Calculated properties

Task: estimate the rev-vdW-DF2 result for OH adsorbed on Mo(321) precovered with 1.8 acac per nm² (1.67 nm² cell, acac: acetylacetonate) (remark: this method missed its lab check on clean surfaces; the layer has a lower arrangement that the search missed).
Answer: formation energy (reference species: H2O(g), H2(g)) -1.79 eV

Task: estimate the optB88-vdW//rev-vdW-DF2 result for Al(C2H5)2 adsorbed on the (100) facet of NiAl with Al as the terminating layer (remark: the same calculation in rev-vdW-DF2 missed its lab check).
Answer: formation energy referenced to solid Al and gas-phase CH4 and H2 1.25 eV

Q: What does rev-vdW-DF2 give for Ti substituting for Al at the coincidence interface of NiAl(110) with two sheets of graphene (one solute atom per 1.04 nm², matched at 9:20 surface cells, rotated by 30°, graphene strained by 0.8% and -1.2%) (remark: the same calculation in r2SCAN missed its lab check; an idealized interface, with no sites tried inside the graphene)?
A: The Rice-Wang strengthening energy per solute atom (positive = strengthening, negative = embrittling), solute remaining on the NiAl surface is 0.00 eV.

Task: estimate the HSE06 on r2SCAN geometries result for an O atom (bonded to 2 In and 1 Ga; 2.91 Å from the defect) at interstitial H (charge +1; as a hydroxyl; nearest metals In at 2.6 Å, In at 2.6 Å, In at 3.0 Å, In at 3.4 Å and In at 3.4 Å) in amorphous indium gallium oxide with an atomic In:Ga ratio of 1:1 (remark: such values missed their lab check; a learned potential made the glass).
Answer: ¹⁷O NMR quadrupolar coupling parameter C_Q 4.43 MHz